{"compound": "ordered Mg0.5Zn0.5Se", "space_group": "P-4m2, no. 115", "system": "Cr_Zn, ordered alloy", "method": "DD-RSH-CAM", "nearest-neighbour Cr–Se distance, charge state +1 [Å]": 2.44, "Cr off-site displacement, q = +1 [Å]": 0.14, "nearest-neighbour Cr–Se distance, charge state 0 [Å]": 2.54, "Cr off-site displacement, q = 0 [Å]": 0.02, "nearest-neighbour Cr–Se distance, charge state -1 [Å]": 2.60, "Cr off-site displacement, q = -1 [Å]": 0.02}